A random distribution of Al on the Ru sublattice of RuAl (space group Pm-3m, no. 221) (concentration 24% on the ruthenium sublattice, 11.8 per 100 sites overall) was studied in r2SCAN on PBEsol geometries, where its rough share of the projected density of states at the Fermi level (on Ru) equals 93 % and its rough share of the projected density of states at the Fermi level (on Al) equals 7 %.
Within r2SCAN on PBEsol geometries, randomly located nitrogen interstitial defects (N_i) in TiSi2 (space group Fddd, no. 70) (11.9 defects per 100 lattice sites) (remark: a cell changed shape, which a film might not allow) is found to have a rough share of the projected density of states at the Fermi level (on Ti) of 78 %, a rough share of the projected density of states at the Fermi level (on Si) of 18 % and a rough share of the projected density of states at the Fermi level (on N) of 4 %.
A random distribution of Si on the Ir sublattice of Ir (space group Fm-3m, no. 225) (5.8 defects per 100 lattice sites) was studied in r2SCAN on PBEsol geometries, where its rough share of the projected density of states at the Fermi level (on Ir) equals 100 % and its rough share of the projected density of states at the Fermi level (on Si) equals 0.0 %.
Within r2SCAN on PBEsol geometries, antisite disorder in OsSi (space group Pm-3m) (long-range order parameter 0.75, where 1 is ordered and 0 random) (remark: run without spin, though such a defect may be magnetic; the lattice partly rebuilt itself on relaxing) is found to have a rough share of the projected density of states at the Fermi level (on Si) of 13 % and a rough share of the projected density of states at the Fermi level (on Os) of 87 %.
Antisite disorder in Pt2Si (space group I4/mmm) (long-range order parameter 0.75, where 1 is ordered and 0 random) was studied in r2SCAN on PBEsol geometries (remark: even the perfect host changes shape in PBEsol, so it may not keep this structure; the lattice partly rebuilt itself on relaxing; a cell changed shape, which a film might not allow), where its rough share of the projected density of states at the Fermi level (on Si) equals 9 % and its rough share of the projected density of states at the Fermi level (on Pt) equals 91 %.
A random distribution of Al on the Ru sublattice of Ru (space group P63/mmc, no. 194) (12.0 defects per 100 lattice sites) was studied in r2SCAN on PBEsol geometries, where its rough share of the projected density of states at the Fermi level (on Ru) equals 100 % and its rough share of the projected density of states at the Fermi level (on Al) equals 0.0 %.
Random vacancies on the C sublattice of WC (space group P-6m2, no. 187) (concentration 6% on the carbon sublattice, 2.9 per 100 sites overall) was studied in r2SCAN on PBEsol geometries, where its rough share of the projected density of states at the Fermi level (on W) equals 96 % and its rough share of the projected density of states at the Fermi level (on C) equals 4 %.
Within r2SCAN on PBEsol geometries, randomly placed W atoms on Si sites in WSi2 (space group I4/mmm) (12.2 per 100 lattice sites, or 18% of the Si sites) (remark: a cell changed shape, which a film might not allow) is found to have a rough share of the projected density of states at the Fermi level (on W) of 90 % and a rough share of the projected density of states at the Fermi level (on Si) of 10 %.
Disorder due to antisite defects in Al3Ti (space group I4/mmm, no. 139) (D0_22 phase, LRO parameter η = 0.00, 1 = fully ordered, 0 = fully disordered) was studied in r2SCAN on PBEsol geometries (remark: a cell changed shape, which a film might not allow), where its rough share of the projected density of states at the Fermi level (on Ti) equals 82 % and its rough share of the projected density of states at the Fermi level (on Al) equals 18 %.
Randomly located carbon interstitial defects (C_i) in Rh (space group Fm-3m, no. 225) (2.9 defects per 100 lattice sites) was studied in r2SCAN on PBEsol geometries, where its rough share of the projected density of states at the Fermi level (on Rh) equals 100 % and its rough share of the projected density of states at the Fermi level (on C) equals 0.0 %.
amorphous Ru80Si20 (melt-quenched) was studied in r2SCAN on PBEsol geometries (remark: a learned potential made the glass), where its rough share of the projected density of states at the Fermi level (on Ru) equals 99 % and its rough share of the projected density of states at the Fermi level (on Si) equals 1 %.
Within r2SCAN on PBEsol geometries, amorphous W2N (melt-quenched) (remark: a learned potential made the glass) is found to have a rough share of the projected density of states at the Fermi level (on W) of 93 % and a rough share of the projected density of states at the Fermi level (on N) of 7 %.
Disorder due to antisite defects in Al2Ca (space group Fd-3m, no. 227) (long-range atomic order 0.76, ordered limit 1, random limit 0) was studied in r2SCAN on PBEsol geometries, where its rough share of the projected density of states at the Fermi level (on Ca) equals 48 % and its rough share of the projected density of states at the Fermi level (on Al) equals 52 %.
A random distribution of Si on the Co sublattice of CoSi (space group P213, no. 198) (concentration 12% on the cobalt sublattice, 6.2 per 100 sites overall) was studied in r2SCAN on PBEsol geometries (remark: not fully relaxed), where its rough share of the projected density of states at the Fermi level (on Co) equals 88 % and its rough share of the projected density of states at the Fermi level (on Si) equals 12 %.
Antisite disorder in Al3Li (space group Pm-3m) (long-range order parameter 0.00, where 1 is ordered and 0 random) was studied in r2SCAN on PBEsol geometries, where its rough share of the projected density of states at the Fermi level (on Li) equals 17 % and its rough share of the projected density of states at the Fermi level (on Al) equals 83 %.
Randomly placed interstitial H atoms in CuAl2 (space group I4/mcm) (6.2 per 100 lattice sites) was studied in r2SCAN on PBEsol geometries, where its rough share of the projected density of states at the Fermi level (on Cu) equals 55 %, its rough share of the projected density of states at the Fermi level (on Al) equals 45 % and its rough share of the projected density of states at the Fermi level (on H) equals 1 %.
Within r2SCAN on PBEsol geometries, a random distribution of Si on the Mo sublattice of Mo3Si (space group Pm-3n, no. 223) (concentration 4% on the molybdenum sublattice, 3.1 per 100 sites overall) is found to have a rough share of the projected density of states at the Fermi level (on Si) of 3 % and a rough share of the projected density of states at the Fermi level (on Mo) of 97 %.
Within r2SCAN on PBEsol geometries, random vacancies on the Si sublattice of Cr3Si (space group Pm-3n, no. 223) (concentration 25% on the silicon sublattice, 6.2 per 100 sites overall) is found to have a rough share of the projected density of states at the Fermi level (on Cr) of 100 % and a rough share of the projected density of states at the Fermi level (on Si) of 0.0 %.
amorphous solid Cu80Si20 (prepared by the melt-quenching technique) was studied in r2SCAN on PBEsol geometries (remark: a learned potential made the glass), where its rough share of the projected density of states at the Fermi level (on Cu) equals 87 % and its rough share of the projected density of states at the Fermi level (on Si) equals 13 %.
amorphous Rh65Al35 (melt-quenched) was studied in r2SCAN on PBEsol geometries (remark: a learned potential made the glass), where its rough share of the projected density of states at the Fermi level (on Rh) equals 99 % and its rough share of the projected density of states at the Fermi level (on Al) equals 1 %.
A random distribution of Al on the Ti sublattice of Ti (space group P63/mmc, no. 194) (6.2 defects per 100 lattice sites) was studied in r2SCAN on PBEsol geometries, where its rough share of the projected density of states at the Fermi level (on Ti) equals 100 % and its rough share of the projected density of states at the Fermi level (on Al) equals 0.0 %.
Within r2SCAN on PBEsol geometries, randomly placed Si atoms on Ti sites in TiC (space group Fm-3m) (12.0 per 100 lattice sites, or 24% of the Ti sites) is found to have a rough share of the projected density of states at the Fermi level (on Ti) of 63 %, a rough share of the projected density of states at the Fermi level (on C) of 34 % and a rough share of the projected density of states at the Fermi level (on Si) of 2 %.
Within r2SCAN on PBEsol geometries, amorphous solid HfAl (prepared by the melt-quenching technique) (remark: a learned potential made the glass) is found to have a rough share of the projected density of states at the Fermi level (on Hf) of 92 % and a rough share of the projected density of states at the Fermi level (on Al) of 8 %.
Randomly placed interstitial H atoms in Ta (space group Im-3m) (3.0 per 100 lattice sites) was studied in r2SCAN on PBEsol geometries, where its rough share of the projected density of states at the Fermi level (on Ta) equals 100 % and its rough share of the projected density of states at the Fermi level (on H) equals 0.0 %.
amorphous solid Ti72Si18N10 (prepared by the melt-quenching technique) was studied in r2SCAN on PBEsol geometries (remark: a learned potential made the glass), where its rough share of the projected density of states at the Fermi level (on Ti) equals 98 %, its rough share of the projected density of states at the Fermi level (on Si) equals 1 % and its rough share of the projected density of states at the Fermi level (on N) equals 0.0 %.
Within r2SCAN on PBEsol geometries, amorphous solid Ru35Al65 (prepared by the melt-quenching technique) (remark: one sample is partly crystalline; a learned potential made the glass) is found to have a rough share of the projected density of states at the Fermi level (on Ru) of 90 % and a rough share of the projected density of states at the Fermi level (on Al) of 10 %.
Disorder due to antisite defects in Cu3Al (space group Pmmn, no. 59) (long-range atomic order 0.00, ordered limit 1, random limit 0) was studied in r2SCAN on PBEsol geometries, where its rough share of the projected density of states at the Fermi level (on Al) equals 10 % and its rough share of the projected density of states at the Fermi level (on Cu) equals 90 %.
A random distribution of Si on the Ta sublattice of TaSi2 (space group P6222, no. 180) (concentration 17% on the tantalum sublattice, 5.8 per 100 sites overall) was studied in r2SCAN on PBEsol geometries (remark: many defects may have changed form on relaxing), where its rough share of the projected density of states at the Fermi level (on Ta) equals 71 % and its rough share of the projected density of states at the Fermi level (on Si) equals 29 %.
Within r2SCAN on PBEsol geometries, amorphous solid Rh35Al65 (prepared by the melt-quenching technique) (remark: a learned potential made the glass) is found to have a rough share of the projected density of states at the Fermi level (on Rh) of 82 % and a rough share of the projected density of states at the Fermi level (on Al) of 18 %.
Disorder due to antisite defects in Al3Zr (space group Pm-3m, no. 221) (long-range atomic order 0.74, ordered limit 1, random limit 0) was studied in r2SCAN on PBEsol geometries, where its rough share of the projected density of states at the Fermi level (on Zr) equals 73 % and its rough share of the projected density of states at the Fermi level (on Al) equals 27 %.
Within r2SCAN on PBEsol geometries, amorphous solid Ru2Al3 (prepared by the melt-quenching technique) (remark: a learned potential made the glass) is found to have a rough share of the projected density of states at the Fermi level (on Ru) of 93 % and a rough share of the projected density of states at the Fermi level (on Al) of 7 %.
Within r2SCAN on PBEsol geometries, a random distribution of Si on the Mo sublattice of Mo (space group Im-3m, no. 229) (6.0 defects per 100 lattice sites) is found to have a rough share of the projected density of states at the Fermi level (on Mo) of 99 % and a rough share of the projected density of states at the Fermi level (on Si) of 1 %.